Computed values

1. m-HfO2, Ta(Hf)–Lu(Hf) center, charge +1, spin 1/2, about C1 symmetry, nucleus: Lu with 7 O at 2.15 to 2.33 Å, part of the defect, 2.33 Å from the atom with the most spin: DFT-HSE06 integrated spin magnetization in the atom's Voronoi volume -0.003 electrons, s-orbital spin population in the atom's PAW sphere -0.001 electrons, integrated p spin density inside the atomic PAW sphere -0.001 electrons, Nd↑ − Nd↓ in the atom's PAW sphere -0.006 electrons, f-orbital spin population in the atom's PAW sphere 0.003 electrons
2. zinc-blende GaAs (space group F-43m), interstitial W, charge +1, spin 1/2, about C3v symmetry, nucleus: Ga with 4 As at 2.40 to 2.59 Å and 1 W at 2.58 Å, 2.58 Å from the atom with the most spin, mean of 3 alike: PBEsol on HSE06 geometries integrated spin magnetization in the atom's Voronoi volume 0.009 electrons
3. zircon-type O4SiZr, H(i)–Y(Zr) center, charge -1, spin 1/2, about C1 symmetry, nucleus: Si with 4 O at 1.59 to 1.68 Å, 3.9 Å from the atom with the most spin: r2SCAN on HSE06 geometries (remark: this charge is never the stable one) integrated spin magnetization in the atom's Voronoi volume 0.001 electrons
4. cubic O3Y2, Hf(Y), charge 0, spin 1/2, on the Y site with 6 O at a mean 2.28 Å, about C1 symmetry, nucleus: O with 4 Y at 2.21 to 2.29 Å, 4.47 Å from the atom with the most spin: r2SCAN on HSE06 geometries integrated spin magnetization in the atom's Voronoi volume 0.065 electrons
5. ordered Hf0.5Zr0.5O2 (space group Pc, monoclinic), Ta(Hf)–Al(Hf) center, polar orthorhombic phase, Hf and Zr in alternate (001) planes, charge +1, spin 1/2, about C1 symmetry, nucleus: Hf with 7 O at 2.05 to 2.27 Å, 3.72 Å from the atom with the most spin: DFT-HSE06 integrated spin magnetization in the atom's Voronoi volume -0.001 electrons, Nd↑ − Nd↓ in the atom's PAW sphere -0.001 electrons
6. monoclinic O2Zr, Os(Zr), charge 0, spin 1, about C1 symmetry, nucleus: Os with 6 O at 1.92 to 2.15 Å, part of the defect and with the most spin: r2SCAN on HSE06 geometries integrated spin magnetization in the atom's Voronoi volume 1.464 electrons
7. diamond cubic Si (space group Fd-3m), S on Si's site next to Te on Si's site, charge +1, spin 1/2, about Cs symmetry, nucleus: Si with 4 Si at 2.35 to 2.36 Å, 3.85 Å from the atom with the most spin, mean of 2 alike: PBEsol on HSE06 geometries (remark: probably depends on the cell's size; sensitive to the k-mesh) integrated spin magnetization in the atom's Voronoi volume 0.008 electrons
8. hexagonal La2O3 (space group P-3m1), F on O's site next to N on O's site, charge -1, spin 1/2, on the O site with 6 La at a mean 2.73 Å and the O site with 4 La at a mean 2.39 Å, about Cs symmetry, nucleus: F with 6 La at 2.73 to 2.87 Å and 5 O at 3.02 to 3.10 Å, part of the defect, 5.04 Å from the atom with the most spin: DFT-HSE06 (remark: this charge is never the stable one; the defect's images may have set the spin's place) integrated spin magnetization in the atom's Voronoi volume 0.015 electrons
9. 4H-SiC (space group P63mc), Al on Si's site next to Be on Si's site, 4H polytype, charge 0, spin 1/2, on the hexagonal site of Si and the quasi-cubic site of Si, about Cs symmetry, nucleus: Si with 4 C at 1.87 to 1.90 Å, 1.87 Å from the atom with the most spin, mean of 2 alike, the higher in isotropic coupling's size of 2 such: DD-PBE0 on HSE06 geometries (remark: the ground state is unsure; may be spin-contaminated) integrated spin magnetization in the atom's Voronoi volume 0.003 electrons
10. α-quartz SiO2 (space group P3221), B on Si's site next to interstitial Li, charge -1, spin 1/2, about C1 symmetry, nucleus: Si with 4 O at 1.66 to 1.75 Å and 1 Li at 2.60 Å, with the most spin: DD-PBE0 on HSE06 geometries (remark: this charge is never the stable one) integrated spin magnetization in the atom's Voronoi volume 0.414 electrons
11. beta-Si3N4 (space group P63/m), Os on Si's site, charge -1, spin 1/2, about Cs symmetry, nucleus: Si with 4 N at 1.68 to 1.76 Å, 2.97 Å from the atom with the most spin, mean of 2 alike: PBEsol on HSE06 geometries integrated spin magnetization in the atom's Voronoi volume 0.010 electrons
12. α-Al2O3, Pd(Al), charge -2, spin 1/2, about C1 symmetry, nucleus: Pd with 6 O at 2.07 to 2.43 Å, part of the defect and with the most spin: r2SCAN on HSE06 geometries integrated spin magnetization in the atom's Voronoi volume 0.767 electrons
13. wurtzite GaN (space group P63mc), Fe on Ga's site next to Sn on Ga's site, charge +1, spin 5/2, about Cs symmetry, nucleus: Sn with 4 N at 2.03 to 2.04 Å, part of the defect, 3.24 Å from the atom with the most spin: PBEsol on HSE06 geometries integrated spin magnetization in the atom's Voronoi volume 0.012 electrons
14. diamond (C), Co(C), charge 0, spin 1/2, about C2v symmetry, nucleus: C with 3 C at 1.51 to 1.52 Å and 1 Co at 1.75 Å, 1.75 Å from the atom with the most spin, mean of 2 alike: r2SCAN on HSE06 geometries integrated spin magnetization in the atom's Voronoi volume -0.008 electrons
15. zincblende GaP, S(P)–O(P) center, charge +1, spin 1/2, about Cs symmetry, nucleus: P with 4 Ga at 2.35 to 2.37 Å, 2.37 Å from the atom with the most spin, mean of 2 alike: DD-PBE0 on HSE06 geometries (remark: this charge is never the stable one) integrated spin magnetization in the atom's Voronoi volume 0.081 electrons
16. cassiterite (O2Sn), Au(Sn), charge 0, spin 1/2, about C2h symmetry, nucleus: Sn with 6 O at 2.01 to 2.07 Å, 3.22 Å from the atom with the most spin, mean of 2 alike: r2SCAN on HSE06 geometries integrated spin magnetization in the atom's Voronoi volume 0.001 electrons